- rhombohedral LaRh4Se8 [R-3m]: r2SCAN meta-GGA real part of the relative permittivity at 633 nm 13, dielectric loss factor ε″ at 633 nm wavelength 15
- Sc6FeIn2 [P-62m]: r2SCAN meta-GGA real part of the relative permittivity at 633 nm 0.75, dielectric loss factor ε″ at 633 nm wavelength 13
- tetragonal Er2RuIn [P4/mmm]: r2SCAN meta-GGA real part of the relative permittivity at 633 nm 0.71, dielectric loss factor ε″ at 633 nm wavelength 18
- triclinic YPtAg [P-1]: r2SCAN meta-GGA real part of the relative permittivity at 633 nm -0.17, dielectric loss factor ε″ at 633 nm wavelength 12
- tetragonal TaMoC [P4/nmm]: r2SCAN meta-GGA real part of the relative permittivity at 633 nm 4.0, dielectric loss factor ε″ at 633 nm wavelength 26
- CrN [I41md]: r2SCAN meta-GGA real part of the relative permittivity at 633 nm 8.5, dielectric loss factor ε″ at 633 nm wavelength 20
- Zr5ZnAl4 [P4/mmm]: r2SCAN meta-GGA real part of the relative permittivity at 633 nm 0.40, dielectric loss factor ε″ at 633 nm wavelength 17
- hexagonal V4AlGeC2 [P-6m2]: r2SCAN meta-GGA real part of the relative permittivity at 633 nm 3.7, dielectric loss factor ε″ at 633 nm wavelength 17
- BaPdSn [P21/c]: r2SCAN meta-GGA real part of the relative permittivity at 633 nm -2.5, dielectric loss factor ε″ at 633 nm wavelength 13
- monoclinic Mg5InGa [C2/c]: r2SCAN meta-GGA real part of the relative permittivity at 633 nm -32, dielectric loss factor ε″ at 633 nm wavelength 27
- monoclinic Cu2CoSe4 [C2/m]: r2SCAN meta-GGA real part of the relative permittivity at 633 nm -8.0, dielectric loss factor ε″ at 633 nm wavelength 20
- orthorhombic MoPt2Ge2Si [Pmc2_1]: r2SCAN meta-GGA real part of the relative permittivity at 633 nm 11, dielectric loss factor ε″ at 633 nm wavelength 19
- orthorhombic Ca5ScAu6 [Cmmm]: r2SCAN meta-GGA real part of the relative permittivity at 633 nm -5.0, dielectric loss factor ε″ at 633 nm wavelength 4.6
- cubic MgIrPtAl [F-43m]: r2SCAN meta-GGA real part of the relative permittivity at 633 nm -5.4, dielectric loss factor ε″ at 633 nm wavelength 18
- monoclinic Mg4Pt2Ga3 [C2/m]: r2SCAN meta-GGA real part of the relative permittivity at 633 nm -8.0, dielectric loss factor ε″ at 633 nm wavelength 20
- tetragonal BaPdSn2Ge [I4mm]: r2SCAN meta-GGA real part of the relative permittivity at 633 nm 4.4, dielectric loss factor ε″ at 633 nm wavelength 22